First-principles data

compound & case & functional & remark & result \\
\hline
GaF3(01-12) with one added GaF3 unit & reaction Ga(acac)2* + F* + Hacac(g) → Ga(acac)3* + HF(g) at the added Ga atom (originally bonded to 6 F), 2.01 nm² cell & HSE06-D3(BJ)//r2SCAN+rVV10 & not checked against measurements; a state may be metastable; crowded by its periodic images & reaction energy of the ligand's uptake 0.66 eV \\
silicon & substitutional gold impurity (Au$_{\mathrm{Si}}$), spin-polarized, total moment 2 μB at charge state +1 and 1 μB at charge state 0 & DFT-HSE06 & the spin is unsure; such barriers missed their lab check, and real ones can be far lower & Marcus capture barrier (electron capture at charge +1) 1.32 eV; Marcus capture barrier (hole capture at charge 0) 0.04 eV \\
non-crystalline SiO$_{2}$ with 4.1 surface OH groups per square nanometer & Mo(CO)6 adsorbed on a full inhibitor layer of butyl(dimethylamino)dimethylsilane (bound by SiMe2(nBu)(NMe2) + H* → SiC6H15* + C2H7N; 2.1 per nm²), 1.45 nm² surface unit cell & rev-vdW-DF2//r2SCAN+rVV10 & not checked against measurements; one patch of a glass that a learned potential made; the slab has a lower form & molecular adsorption energy (negative if bound) -0.39 eV \\
polar Pca2₁ phase of HfO$_{2}$ with 6.25 cat.% Ti & biaxially strained (-2%) (111) film, one Hf$_{30}$Ti$_{2}$O$_{64}$ special quasi-random supercell, monodomain state, direction 1 the long axis and direction 3 the polar axis, with P measured from fluorite & DFT-r2SCAN & not checked against measurements & piezoelectric constant e33 -1.57 C/m²; piezoelectric constant e31 -1.65 C/m²; piezoelectric constant e32 -1.66 C/m²; piezoelectric constant e15 -0.27 C/m²; piezoelectric constant e24 0.75 C/m² \\
amorphous ternary oxide containing indium and gallium in a mole ratio of 1 to 1 & O atom (neighbours In at 2.08 Å (which has 5 O), In at 2.09 Å (5 O), In at 2.14 Å (6 O); 2.43 Å from the defect) at an O vacancy holding one H (charge +1; as H on metal; the missing O was bonded to 3 In and 1 Ga; nearest metals Ga at 1.9 Å, In at 2.2 Å, In at 2.5 Å, In at 2.8 Å and In at 3.2 Å) & DFT-r2SCAN & not checked against measurements; a learned potential made the glass; without the cell's charged background, about 0.2 eV higher per unit of positive charge; with the core hole its sign may differ & initial-state O 1s binding-energy shift (relative to its element's mean in the defect-free film) -0.10 eV; initial-state O 1s binding-energy shift (relative to the same atom without the defect) 0.40 eV \\
glassy Si$_{2}$N$_{2}$O & reaction Si-O + H2O → Si-OH + H-O of one molecule with one Si-O bond, at the TS geometry for scission of a representative 1.61 Å bond in a 122° Si–O–Si linkage, attacked Si attached to 3 O and 1 N, leaving-group O to 2 Si & r2SCAN+rVV10 & a learned potential made the glass; the attacked bond doesn't fully break & Bader charge of the attacked Si 3.21 e; Bader charge of the leaving O -1.55 e; Bader charge of the molecule's O -1.36 e; Bader charge of the transferred H 0.62 e \\
quartz-type germanium dioxide & oxygen divacancy (V$_{\mathrm{O}}$–V$_{\mathrm{O}}$), global-minimum configuration found for each charge state & DFT-r2SCAN & not checked against measurements & relaxation volume (charge 0) -16.1 Å³; slope of the formation energy with tensile biaxial strain in the (001) plane (charge 0) 40 meV/%; slope of the formation energy with tensile strain under uniaxial stress along [100] (charge 0, minimum over orientations) 0 meV/%; slope of the formation energy with tensile strain under uniaxial stress along [100] (charge 0, maximum over orientations) 21 meV/% \\
ZrO$_{2}$ (polar orthorhombic, No. 29) doped with La on 6.25% of cation sites and H on 3.12% of anion sites & cell and ions relaxed to zero stress, single Zr$_{30}$La$_{2}$O$_{62}$H$_{2}$ SQS cell & DFT (LDA) & - & mean static permittivity (at fixed strain) 24.7; static permittivity along the long axis a (at fixed strain) 21.3; static permittivity along b (at fixed strain) 26.4; static permittivity along the polar axis c (at fixed strain) 26.5 \\
the gas-phase dissociative ionization e⁻ + AcOEt → CH3C(O)OCH2 + CH3⁺ + 2 e⁻ & parent molecule: ethyl acetate & ωB97M-V//ωB97X-D3(BJ) & a structure keeps a stray imaginary mode & thermochemical threshold energy at 0 K 13.53 eV \\
bare TaC(100) surface & recoil ejection of C from the surface, T = 0 K, cell area A = 0.79 nm², E$_{recoil}$ = 9.255 eV, outward and ⊥ surface, outermost C bound to 5 substrate Ta atoms, single trajectory & r2SCAN molecular dynamics & - & kinetic energy of the C along the normal (at 4.48 fs) 8.46 eV; kinetic energy of the C along the normal (at 9.33 fs) 6.59 eV; kinetic energy of the C along the normal (at 13.99 fs) 4.74 eV; kinetic energy of the C along the normal (at 20.88 fs) 2.89 eV; kinetic energy of the C along the normal (at 29.58 fs) 1.88 eV; kinetic energy of the C along the normal (at 38.38 fs) 1.32 eV \\
the aqueous conversion of [TiO(C6H4O2)(OH)2]²⁻ (distorted square pyramidal, singlet, ligand bound by 2 phenolic O) to [Ti(C6H4O2)(OH)4]²⁻ (octahedral, singlet, ligand bound by 2 phenolic O) & balanced by liquid water; ligand, in any protonation state: catecholate & LC-ωPBE-D3(BJ)/SMD//B3LYP-D4 with no outer waters & not checked against measurements & standard Gibbs energy change at 25 °C 21.6 kJ/mol \\
diamond (carbon) & substitutional cobalt impurity (Co$_{\mathrm{C}}$), using elemental reference phases for the atomic chemical potentials & rev-vdW-DF2 with HSE06 band edges & not converged with the cell's size; not checked against measurements & formation energy with Fermi level in mid gap 6.91 eV; most stable charge with Fermi level in mid gap 0.00 e \\